DFT results

With TASK on r²SCAN geometries, we obtain for β-Ga2O3 (C2/m) with V on 1.67% of the Ga sites (6.3×10²⁰ cm⁻³) (periodic array of neutral dopants, site beside 6 O, at the undoped r2SCAN lattice, no spin-orbit coupling) (remark: not checked against measurements) a calculated mean energy of the lowest majority-channel V d in-gap level relative to the valence band top of 2.35 eV, a calculated bottom of the lowest majority-spin V d level in the gap (above the valence band edge) of 2.35 eV, a calculated upper edge of the lowest majority-spin V d gap state, relative to the VBM of 2.35 eV, an occupancy of the lowest-lying majority-spin V d gap state of 100 % and a share on V of the lowest majority-spin V d level in the gap of 88 %.

Calculations on HfS2 (P-3m1) with V on 4.17% of the Hf sites (6.2×10²⁰ cm⁻³) (bulk layered crystal, periodic array of neutral dopants, at the undoped r2SCAN+rVV10 lattice, no spin-orbit coupling) with LAK on r²SCAN+rVV10 geometries (remark: not checked against measurements) yield a calculated mean energy of the lowest majority-channel V d in-gap level relative to the valence band top of 0.14 eV, a calculated bottom of the lowest majority-spin V d level in the gap (above the valence band edge) of 0.08 eV, a calculated upper edge of the lowest majority-spin V d gap state, relative to the VBM of 0.20 eV, an occupancy of the lowest-lying majority-spin V d gap state of 51 % and a share on V of the lowest majority-spin V d level in the gap of 71 %.